Computed values

Formula; Space group; System; Functional; Remark; Result; measured
rhombohedral Ni2Pd4PtCo; R3m, rhombohedral; -; DFT-PBEsol; -; "D(E) averaged from about 0.4 eV below to about 0.4 eV above EF 1.361 states/eV per atom; spin polarization near the Fermi level -45.83 %; largest local spin magnetic moment μ_spin 1.996 Bohr magnetons"; -
orthorhombic NbTaO5; Pmn21, orthorhombic; -; DFT-PBEsol; -; "unit cell dimension a 3.824 angstrom; b-axis length 3.898 angstrom; unit cell dimension c 12.93 angstrom; ρ 6.099 g/cm3; average distance from each atom to its closest neighbor 1.876 angstrom; minimum interatomic distance 1.797 angstrom"; -
aluminium arsenide (AlAs); -; thin film exposing the (110) face, ca. 8 Å thick, outermost arsenic exchanged for antimony; DFT (r2SCAN); -; IP 4.96 eV; -
trigonal Sn2GeSe6; P-31m, trigonal; ultrathin sheet, number of layers: 3; HSE06@PBE; -; electron affinity (EA) 5.32 eV; -
rhombohedral InZnScO4(11-20) slab; R3m, rhombohedral; 6.8 Å slab; DFT-PBEsol; -; E_surf 1.10 J/m^2; -
HfZr4C2N3; Cm; neutral Zr vacancy (site 1 of 4), 30-atom cell; DFT-PBE; -; "mean outward displacement of first-shell atoms from the defect site 0.112 angstrom; largest displacement of a host atom 0.128 angstrom"; -
rhombohedral GaAlIn2O6; R3, rhombohedral; neutral Ga-on-In antisite (Ga(In)) (site 2 of 2), 40-atom cell, chemical potentials of the pure elements; DFT-PBEsol; -; E_f -0.55 eV; -
monoclinic SnGe2O6; C2, monoclinic; -; DFT (r2SCAN); -; "unit cell dimension a 9.171 angstrom; b-axis length 4.935 angstrom; unit cell dimension c 5.850 angstrom"; -
orthorhombic divanadium pentoxide(010) slab; Pmmn, orthorhombic; 17.5 Å slab; DFT-PBE; doubtful: it includes the strain energy of another functional's geometry; E_surf 0.45 J/m^2; -
In3P2As; I4/mmm; -; optB88-vdW; -; D(E) averaged from about 0.4 eV below to about 0.4 eV above EF 0.483 states/eV per atom; -
bulk Janus 3R-MoSSe; -; ultrathin sheet, number of layers: 2; rVV10; doubtful; IP 4.54 eV; -
tetragonal CaH2GeO4; I-42d, tetragonal; -; DFT (r2SCAN); -; E_f -1.99 eV/atom; -
Ti2NbN3; P-3m1; (10-10) surface, 10.4 Å film; DFT (LDA); -; work function φ 3.82 eV; -
GaAl3PSb3; Cm; (010) surface, 4.2 Å film; hybrid DFT (HSE06); -; theoretical band-gap energy 2.13 eV; -
orthorhombic VTi2Zr2N5; Immm, orthorhombic; -; DFT-PBE; not the ground state; "D(E) averaged from about 0.2 eV below to about 0.2 eV above EF 0.509 states/eV per atom; spin polarization near the Fermi level 24.45 %; largest local spin magnetic moment μ_spin 1.236 Bohr magnetons"; -
C49 HfSi2; Cmcm; neutral Si vacancy (next to 6 Hf and 2 Si), 30-atom cell; WC; -; D(E) averaged from about 0.4 eV below to about 0.4 eV above EF 0.241 states/eV per atom; -
tetragonal lead zirconate titanate 50/50 (Pb2ZrTiO6); I4mm, tetragonal; -; hybrid DFT (HSE06); -; theoretical band-gap energy 3.64 eV; -
tetragonal Ga3As2P(100) slab; I-4m2, tetragonal; 10.0 Å slab; DFT-PBE; -; theoretical lowest direct bandgap 1.112 eV; -
trigonal Al3CuPt; P3m1, trigonal; substitutional Ag impurity at the Pt site (Ag(Pt)), +2% biaxial strain in the (0001) plane, 1/9 doping; DFT (r2SCAN); doubtful; D(E) averaged from about 0.4 eV below to about 0.4 eV above EF 0.226 states/eV per atom; -
orthorhombic IrRhO4(010) slab; Cmmm, orthorhombic; 9.5 Å slab; MACE-MPA-0 (machine-learned potential); -; E_surf 0.79 J/m^2; -
C54 titanium digermanide(001) slab; -; 8.8 Å slab; DFT-PBE; -; E_surf 1.52 J/m^2; -
body-centered cubic wolfram(110) slab; -; 6.7 Å slab; PET-MAD-S 1.6 (machine-learned potential); -; E_surf 3.53 J/m^2; W (Im-3m): mean surface energy = 2.8 J/m² (solid-vapor surface)
RhNiAs; P4/nmm; (100) surface, 3.6 Å film; DFT (r2SCAN); doubtful: it includes the strain energy of another functional's geometry; E_surf 1.52 J/m^2; -
GaAl4As3Sb2; R3m; -; PET-OMat-S (machine-learned potential); -; bulk modulus B0 57 GPa; -